{"formula": "H2 I4 K1 Rb1", "sg": "I4, #79", "xc": "PBEsol", "formation enthalpy [eV/atom]": -0.9}
{"formula": "Pt2NiAgAl6", "sg": "P3m1", "xc": "MACE-MPA-0 (machine-learned potential)", "formation enthalpy [eV/atom]": -0.6}
{"formula": "Nb4W5", "sg": "C2/m", "xc": "PET-OMat-S (machine-learned potential)", "formation enthalpy [eV/atom]": 0.0}
{"formula": "As1 Cu3 S4", "sg": "Pc, #7", "xc": "HSE06", "remark": "doubtful: it includes the strain energy of another functional's geometry", "formation enthalpy [eV/atom]": -0.1, "experiment": "As1 Cu3 S4 (enargite, Pmn21): formation enthalpy -179 kJ/mol, or -0.2319 eV/atom (298.15 K)"}
{"formula": "Al8 Ir1 Ni1 Pt4", "sg": "P2/m, #10", "xc": "r²SCAN", "formation enthalpy [eV/atom]": -1.0}
{"formula": "Co1 Mo1 Ti4", "sg": "Cmmm, #65", "xc": "SCAN+rVV10", "remark": "doubtful: it includes the strain energy of another functional's geometry", "formation enthalpy [eV/atom]": -0.2}
{"formula": "Ge2 Si1 Ti6", "sg": "P-62m, #189", "xc": "HSE06", "formation enthalpy [eV/atom]": -0.7}
{"formula": "Mn3 S1 Te2", "sg": "P3m1, #156", "xc": "r²SCAN", "remark": "doubtful: it includes the strain energy of another functional's geometry", "formation enthalpy [eV/atom]": -0.6}
{"formula": "Ge2 Ni2 Pd1 Pt1", "sg": "P4mm, #99", "xc": "SCAN+rVV10", "remark": "doubtful: it includes the strain energy of another functional's geometry", "formation enthalpy [eV/atom]": -0.5}
{"formula": "Hf3 Sn2 Ta1", "sg": "P-3m1, #164", "xc": "PET-OMAD-S (machine-learned potential)", "formation enthalpy [eV/atom]": -0.3}
{"formula": "indium telluride chloride", "sg": "C2/m, #12", "xc": "SCAN", "remark": "doubtful: it includes the strain energy of another functional's geometry", "formation enthalpy [eV/atom]": -0.8}
{"formula": "Al1 Pt1 Sr1", "sg": "P213, #198", "xc": "BEEF-vdW", "formation enthalpy [eV/atom]": -0.8}
{"formula": "YSc2GaN4", "sg": "Cm", "xc": "HSE06", "remark": "doubtful: it includes the strain energy of another functional's geometry", "formation enthalpy [eV/atom]": -1.5}
{"formula": "B1 Ga1 Na2 O4", "sg": "I-4, #82", "xc": "r²SCAN", "formation enthalpy [eV/atom]": -2.2}
{"formula": "Pt2Ir3Al5", "sg": "P4/mmm", "xc": "r²SCAN", "formation enthalpy [eV/atom]": -1.0}
{"formula": "Mn2Ti3GaS8", "sg": "R-3m", "xc": "MACE-MPA-0 (machine-learned potential)", "remark": "not the ground state", "formation enthalpy [eV/atom]": -1.0}
{"formula": "Pt1 Sn1 Te6 V1", "sg": "Cm, #8", "xc": "PBEsol", "formation enthalpy [eV/atom]": -0.2}
{"formula": "In3 Sr1 Zn1", "sg": "I4mm, #107", "xc": "SevenNet-0 (machine-learned potential)", "formation enthalpy [eV/atom]": -0.3}
{"formula": "TaZrSe2", "sg": "P63/mmc", "xc": "BEEF-vdW", "formation enthalpy [eV/atom]": -0.5}
{"formula": "Au4 Ti1", "sg": "I4/m, #87", "xc": "r²SCAN", "formation enthalpy [eV/atom]": -0.3}
{"formula": "Br2 I1 K1", "sg": "R-3m, #166", "xc": "r²SCAN", "formation enthalpy [eV/atom]": -1.2}
{"formula": "B2 Pd2 Pt1", "sg": "C2, #5", "xc": "mBEEF", "remark": "doubtful: it includes the strain energy of another functional's geometry", "formation enthalpy [eV/atom]": -0.2}
{"formula": "Cr1 Ga3", "sg": "I4/mmm, #139", "xc": "PBEsol", "remark": "not the ground state", "formation enthalpy [eV/atom]": 0.0}
{"formula": "Al2 Ir3 Rh3", "sg": "Pmmm, #47", "xc": "MACE-MPA-0 (machine-learned potential)", "formation enthalpy [eV/atom]": -0.4}
{"formula": "Hf2 Sn3 Te10", "sg": "P-3m1, #164", "xc": "LDA", "remark": "doubtful: it includes the strain energy of another functional's geometry", "formation enthalpy [eV/atom]": -0.3}
{"formula": "Nb4WMo3", "sg": "I4/mmm", "case": "I4/mmm order with 50% unlike pairs", "xc": "r²SCAN", "formation enthalpy [eV/atom]": -0.1}
{"formula": "Ba1 Bi2 S6", "sg": "P-31m, #162", "xc": "SCAN", "remark": "doubtful: it includes the strain energy of another functional's geometry", "formation enthalpy [eV/atom]": -0.3}
{"formula": "Ag1 Ca1 Te2", "sg": "P4/mmm, #123", "xc": "WC", "formation enthalpy [eV/atom]": -0.7}
{"formula": "Ag2GeS3", "sg": "P1", "xc": "SOGGA", "remark": "doubtful: it includes the strain energy of another functional's geometry", "formation enthalpy [eV/atom]": -0.1, "experiment": "Ag2GeS3 (Cmc21): formation enthalpy -198 kJ/mol, or -0.342 eV/atom (298 K, EMF)"}
{"formula": "Ag1 Al1 Hf1 Pd1", "sg": "F-43m, #216", "xc": "PBEsol", "formation enthalpy [eV/atom]": -0.5}
{"formula": "Ge2 Ir1 Ni2 W1", "sg": "P4mm, #99", "xc": "PBEsol", "formation enthalpy [eV/atom]": 0.0}
{"formula": "S2 Sn1 Sr1", "sg": "Amm2, #38", "xc": "RPA@r2SCAN", "formation enthalpy [eV/atom]": -1.5}